First-principles data

Task: estimate the DFT-r2SCAN result for a (11-20) slab of Co2Ni5Pd (R3m) (6.3 Å thin film).
Answer: work function 4.5 eV

Task: estimate the DFT-PBEsol result for a (111)-oriented film of Br6K2V (~12 Å thick, indexed on the ordered crystal's axes, outermost K replaced by Ag).
Answer: work function 5.9 eV

Task: estimate the HSEsol result for a (110) slab of Au2TiZn2 (Cmcm) (8.2 Å thin film).
Answer: work function 4.3 eV

Q: What does HISS+SOC give for a (001) slab of CuIn2Sb2 (P2_1/c) (8.4 Å thin film)?
A: The work function is 4.2 eV.